Calculated properties

DFT (r2SCAN) predicts that CdHfF6 (R-3, #148) has an average electron effective mass of 0.63 m₀.
PBE0 predicts that Hg6TeS5 (P31m, #157) has a calculated E_gap of 0.82 eV.
DFT (r2SCAN) predicts that Mn2CoGe (F-43m, #216) (remark: doubtful: the run may have ended in a false, metastable or unconverged electronic or spin state) has a cell volume per atom of 13.2 Å³/atom.
vdW-DF3-opt2 predicts that Sr2ZrNbO6 (Fm-3m) has a cell volume per atom of 13.7 Å³/atom.
rVV10 predicts that C5H5I3GaN (P21/c) has a cell volume per atom of 18.8 Å³/atom.
DFT-PBEsol predicts that RaAgSF (P4/nmm, #129) has a hole effective mass (harmonic mean over directions) of 0.657 m₀, a VRH shear modulus G of 25.93 GPa, a polycrystalline Young's modulus (Hill) of 67.85 GPa, an elastic tensor component C11 of 101.8 GPa and an elastic tensor component C12 of 32.99 GPa.
DFT-PBEsol predicts that SrB2S4 (Cccm, #66) (remark: without LO-TO splitting) has a highest-frequency Γ mode without LO–TO splitting of 795 cm^-1.
DFT-PBEsol gives Fr2CuCl5 (P4/mmm, #123) (-1.5% biaxial strain parallel to (001)) a density of states N(E) averaged over approximately E_F ± 0.2 eV of 0.502 states/eV per atom, a DOS spin polarization near E_F of 33.20 %, a strain energy of 0.658 meV atom⁻¹ and a mean biaxial stress (tension positive) of -0.189 GPa.